DFT results

At the PBEsol+DMFT level, FeNi<sub>2</sub>Au (R-3m) (biaxially strained by -0.75% in the (0001) plane) shows a largest persistent d-electron local moment in the paramagnet of 2.523 Bohr magnetons and a maximum equal-time d-shell moment of 2.755 Bohr magnetons.
According to PBEsol+DMFT, CrNi<sub>3</sub>Al<sub>2</sub> (Cmmm) has a largest persistent d-electron local moment in the paramagnet of 3.463 Bohr magnetons and a maximum equal-time d-shell moment of 3.712 Bohr magnetons.
According to PBEsol+DMFT, MnCoBi<sub>3</sub> (Cmmm) (at the lattice parameters of MnRhBi<sub>3</sub>) has a largest persistent d-electron local moment in the paramagnet of 3.922 Bohr magnetons and a maximum equal-time d-shell moment of 3.999 Bohr magnetons.
According to PBEsol+DMFT, Sn2VMo2Te10 (P-3m1) has a largest persistent d-electron local moment in the paramagnet of 1.925 Bohr magnetons, a maximum equal-time d-shell moment of 2.501 Bohr magnetons and a quasiparticle mass enhancement of 1.908.